Crystal, Case, Functional, Remark, Result
atomic I adsorbed on Mo/Si-terminated tetragonal MoSi2(110), -, detailed balance with unit sticking on r2SCAN+rVV10//rev-vdW-DF2, the same calculation in rev-vdW-DF2 missed its lab check on binding energies, lg(k_des/s⁻¹) at T = 200 °C -16.5; lg(k_des/s⁻¹) at T = 300 °C -11.2; lg(k_des/s⁻¹) at T = 400 °C -7.5
Hf2Si2O5N2 in the amorphous state, "reaction Hf-O + H2O → Hf-OH + H-O of one molecule with one Hf-O bond, lowest value found among bonds of this type", r2SCAN on r2SCAN+rVV10 geometries, the same calculation in r2SCAN+rVV10 missed its lab check on reaction energies; a learned potential made the glass; the search is unsure in glasses with a metal; the attacked bond doesn't fully break, "ΔE_rxn (vs. free molecule + empty glass, negative = favourable) -2.14 eV"
gas-phase reaction TaCl(OiPr)4 → TaCl(OiPr)3 + OiPr, -, a collision-limit estimate on ωB97M-V//PBE0-D3(BJ), not checked against measurements, "maximum possible log10 k∞ at 200 °C, k∞ in s⁻¹ -27.9; maximum possible log10 k∞ at 300 °C, k∞ in s⁻¹ -19.4; maximum possible log10 k∞ at 400 °C, k∞ in s⁻¹ -13.5"
a-InGaZnO4 obtained at a quenching rate of 270 K ps⁻¹, "Zn atom (bonded to 4 O; 3.55 Å from the defect) at an O vacancy (charge +2; the missing O was bonded to 1 In and 2 Zn; nearest metals Zn at 2.6 Å, Zn at 2.7 Å, In at 3.1 Å, Zn at 3.5 Å and Ga at 3.6 Å)", r2SCAN, such values missed their lab check; a learned potential made the glass; includes a lasting rearrangement of the glass, ⁶⁷Zn quadrupole coupling constant (C_Q) 24.1 MHz; EFG tensor asymmetry 0.54